Simulation summary

| formula | symmetry | theory | D(E) averaged from about 0.2 eV below to about 0.2 eV above EF [states/eV per atom] | mean Fermi velocity ⟨vF⟩ [10⁵ m/s] | G_VRH [GPa] | E_VRH [GPa] | single-crystal elastic constant C11 [GPa] | single-crystal elastic constant C12 [GPa] |
|---|---|---|---|---|---|---|---|---|
| MoAl2 | P6/mmm | DFT-PBEsol | 0.539 | 3.988 | 72.97 | 190.5 | 253.1 | 134.0 |